Calculated properties

[r2SCAN meta-GGA] titanium carbide Ti8C5 in R-3m (remark: the crystal is unstable): −ΔE_rxn with solid Ni = 1.53 eV per Ni atom
[r2SCAN meta-GGA] lanthanum oxide La2O in P4/mmm (remark: the crystal is unstable): −ΔE_rxn with solid Ni = 0.94 eV per Ni atom
[r2SCAN meta-GGA] tantalum nickel silicide TaNiSi in Pnma: −ΔE_rxn with solid Ni = 0.38 eV per Ni atom, weight gain in the first step of nickel uptake = 26.9 %
[r2SCAN meta-GGA] lanthanum nickel gallium silicide La2NiGaSi2 in Imm2 (remark: the crystal is unstable): −ΔE_rxn with solid Ni = 0.71 eV per Ni atom